Computed values

orthorhombic CaSnSeS (#25) was studied in r²SCAN + spin-orbit coupling (remark: The undoped crystal's own electrons and holes change the coefficient by 10 μV/K or more up to 10¹⁸ per cm³ at 300 K, up to 10¹⁹ at 600 K and up to 10¹⁹ at 900 K, and the second set's often at heavier doping and lower temperature too. Those values hang on the gap, and on giving electrons and holes the same relaxation time. r2SCAN usually makes a gap too narrow. HSE06 gives these bands a gap of 0.13 eV), where its undoped conductivity over relaxation time (c, 300 K) equals 0.42 ×10¹⁸ per Ω m s, its undoped conductivity over relaxation time (c, 600 K) equals 1.3 ×10¹⁸ per Ω m s and its undoped conductivity over relaxation time (c, 900 K) equals 2.7 ×10¹⁸ per Ω m s. orthorhombic Ba3CrO6 (#36) was studied in HSE06 + spin-orbit coupling (remark: The electrons are so heavy that they may hop rather than move in bands, which the calculation assumes), where its undoped conductivity over relaxation time (a, 900 K) equals 1.5e-05 ×10¹⁸ per Ω m s, its undoped conductivity over relaxation time (b, 900 K) equals 1.2e-05 ×10¹⁸ per Ω m s and its undoped conductivity over relaxation time (c, 900 K) equals 0.00038 ×10¹⁸ per Ω m s.